Computed values

Q: What does transition-state theory on optB88-vdW//r²SCAN+rVV10 give for the reaction [C7H5O2]* + HfCl4 → Cl* + [C7H5O2]HfCl3 at a full inhibitor layer of benzoic acid (bound by PhCOOH + OH* → C7H5O2* + H2O; 3.4 per nm²) on amorphous SiO2 with 4.1 OH per nm² (1.45 nm² cell, gas at 10 Pa) (remark: not checked against measurements; one patch of a glass that a learned potential made; the slab has a lower form; with estimated vibrations)?
A: The E_a,des of the gaseous product at 250 °C (Arrhenius) is 1.12 eV and the log10 of the rate coefficient for desorption of the gaseous product in s⁻¹ at 250 °C is 8.8.

Task: estimate the transition-state theory on optB88-vdW//r²SCAN+rVV10 result for the reaction F* + Hf(NEtMe)4 → NEtMe* + HfF(NEtMe)3 (Hf(NEtMe)4 = tetrakis(ethylmethylamido)hafnium) on amorphous HfO₂ with 6.7 × 10¹⁴ F atoms/cm² (in-plane cell area 1.19 nm², pressure of the gas 10 Pa) (remark: not checked against measurements; one patch of a glass that a learned potential made; the slab has a lower form).
Answer: E_a,des of the gaseous product at 250 °C (Arrhenius) 1.95 eV and log10 of the rate coefficient for desorption of the gaseous product in s⁻¹ at 250 °C 3.5